Computed values

| crystal | space group | system | method | remark | result |
|---|---|---|---|---|---|
| BiGdO₃ | Cm | O-site N (N_O) (site 4 of 4), 16.7% N | DFT (PBEsol) | - | a 9.133 Å; lattice constant b 8.607 Å; c-axis lattice parameter 4.344 Å; average of the 3 shortest interatomic distances from the doping site 2.354 Å; change in cell volume per atom 1.025 % |
| AlCuZr | P-62m | (10-10) face, 17.0 Å film | EAM (force field) | - | surface energy γ 1.90 J m⁻² |
| ordered Hf₀.₂Ti₀.₈Te₂ | P-3m1 | - | rVV10 | - | density of states N(E) averaged over approximately EF ± 0.4 eV 0.544 states/eV per atom |
| ordered Mg₀.₅Hg₀.₅SiP₂ | I-4 | - | DFT (PBEsol) | - | polycrystalline shear modulus in the Voigt-Reuss-Hill approximation 37.17 GPa; Hill Young's modulus EH 96.68 GPa; C11 119.8 GPa; C12 61.76 GPa; C13 65.71 GPa; C33 102.4 GPa |
| CaScS2 | R-3m | Mg substituting for Ca, 1 in 7 | DFT (r2SCAN) | - | ΔE_sub 1.92 eV |
| Ga₂PdY | Cmcm | Ga-site Cd (Cd_Ga), 1 in 16 | hybrid DFT (HSE06) | - | ΔE_sub 0.88 eV |
| PtZrSi | P6₃mc | - | DFT (r2SCAN) | - | formation energy per atom -1.14 eV/atom |
| LiNbO2 | P63/mmc | Re substituting for Nb, 1 in 8 | r2SCAN+rVV10 | - | total magnetic moment per cell 2 Bohr magnetons; maximum site-projected spin moment 0.642 Bohr magnetons |
| CrB-type NiB | - | B-site Br (Br_B), 1 in 12 | r2SCAN+rVV10 | - | density of states N(E) averaged over approximately EF ± 0.4 eV 0.383 states/eV per atom |
| GaInCaF₆ | P312 | - | r2SCAN+rVV10 | - | calculated maximum gap around the Fermi energy 3.886 eV; calculated ε(lowest unoccupied) − ε(highest occupied) 3.886 eV |
| IrPtGe2 | P21/m | (001) surface, 6.2 Å film | hybrid DFT (HSE06) | - | WF 4.53 eV |
| ordered Cd₀.₂₅Zn₀.₇₅S₀.₅Se₀.₅ | P-4m2 | - | r2SCANh | - | calculated maximum gap around the Fermi energy 2.423 eV; calculated ε(lowest unoccupied) − ε(highest occupied) 2.423 eV |
| Ga₆P₅As | P-4m2 | P-site Se (Se_P) (site 3 of 3), 1 in 20 | TASK | - | calculated maximum gap around the Fermi energy 1.945 eV; calculated ε(lowest unoccupied) − ε(highest occupied) 0.000 eV |
| Au₃Pd₄ | Immm | (010) face, 9.9 Å film | optB88-vdW | doubtful: it includes the strain energy of another functional's geometry | surface energy γ 1.61 J m⁻² |
| Cu₂CaGeSe₄ | I-42m | (100) face, 9.1 Å film | hybrid DFT (HSE06) | - | calculated Eg 1.79 eV |
| Bi₂O₂Se | I4/mmm | - | PBE0 | - | calculated maximum gap around the Fermi energy 1.758 eV; calculated ε(lowest unoccupied) − ε(highest occupied) 1.758 eV |